formula	case	functional	remark	result
a-SiO2 (4.1 OH/nm²)	reaction [C6H5O]* + MoO2Cl2 → Cl* + [C6H5O]MoO2Cl at a full inhibitor layer of phenol (bound by phenol + OH* → C6H5O* + H2O; 4.1 per nm²), less one molecule per cell,, 1.45 nm² cell	ωB97M-V//r2SCAN+rVV10	not checked against measurements; one patch of a glass that a learned potential made; the slab has a lower form	energy of the transition state with respect to the separated reactants 1.22 eV; transition-state energy relative to the adsorbed state 1.82 eV; ΔE, separated reactants → adsorbed products 0.28 eV; ΔE_rxn (separated reactants → separated products) 0.92 eV
clean Ru(0001)	tricarbonyl(trimethylenemethane)ruthenium adsorbed on a full inhibitor layer of (dimethylamino)dimethyl(octyl)silane (bound by SiMe2(nOct)(NMe2) → SiC12H28N* + ½ H2; 1.9 per nm²), 1.57 nm² cell	transition-state theory on r2SCAN+rVV10	not checked against measurements; it binds more strongly between the inhibitors; with estimated vibrations	Arrhenius activation energy Ea,des for desorption of the intact molecule, T = 250 °C 0.90 eV; log10 of the pre-exponential factor for molecular desorption in s⁻¹ at 250 °C 17.6; log10 of the molecular desorption rate constant in s⁻¹ at 150 °C 6.9; log10 of the molecular desorption rate constant in s⁻¹ at 250 °C 8.9; log10 of the molecular desorption rate constant in s⁻¹ at 350 °C 10.3
a-HfO2 (6.7 OH/nm²)	reaction C2H5S2* → C2H4S + S* + H* at a full inhibitor layer of 1,2-ethanedithiol (bound by ethanedithiol + OH* → C2H5S2* + H2O; 3.3 per nm²), 1.19 nm² cell	transition-state theory on rev-vdW-DF2//r2SCAN+rVV10	r2SCAN+rVV10 missed its lab check on layers' densities and losses; one patch of a glass that a learned potential made; with estimated vibrations	log10 of the forward reaction rate constant in s⁻¹, T = 250 °C -6.6
O-covered TiN(111) (1 ML O in the sites the next N layer would occupy), 1/3 of the O carrying H	tetrakis(tert-butoxo)hafnium adsorbed, 1.62 nm² cell	r2SCAN+rVV10	a lower, reacted state exists	adsorption-induced dipole moment per cell, positive if its positive end points away from the surface 0.40 e Å; ΔWF upon adsorption -0.45 eV; zero-point energy correction to the adsorption energy 0.16 eV; adsorption entropy from harmonic vibrational frequencies at 250 °C and 1 bar -353 J/(mol K)
clean Cu(111)	reaction HfCp(NMe2)3 → C11H22HfN3* + H* (by C-H scission; HfCp(NMe2)3 = (cyclopentadienyl)tris(dimethylamido)hafnium) at a full inhibitor layer of (dimethylamino)dimethyl(octyl)silane (bound by SiMe2(nOct)(NMe2) → SiC12H28N* + ½ H2; 1.3 per nm²), 1.48 nm² cell, gas at 10 Pa	transition-state theory on optB88-vdW//r2SCAN+rVV10	not checked against measurements; a product has no bond to the surface, and might desorb; assumes that the H is carried off; the inhibitors move aside, over an unknown barrier; with estimated vibrations	log10 of the site-normalised net rate (s⁻¹) at 150 °C, parallel reactions not considered -7.2; log10 of the site-normalised net rate (s⁻¹) at 250 °C, parallel reactions not considered -6.4; log10 of the site-normalised net rate (s⁻¹) at 350 °C, parallel reactions not considered -5.7
clean W(110)	reaction C3H7O* + H2O → iPrOH + OH* at a full inhibitor layer of isopropanol (bound by iPrOH → C3H7O* + ½ H2; 4.0 per nm²), 1.48 nm² cell	r2SCAN+rVV10	this method missed its lab check on layers' densities and losses	ΔE, separated reactants → adsorbed products -0.37 eV; ΔE_rxn (separated reactants → separated products) 0.71 eV; energy of the separated products relative to the separated reactants, with surface annealing 0.38 eV; energy cost of desorbing the volatile by-product 1.08 eV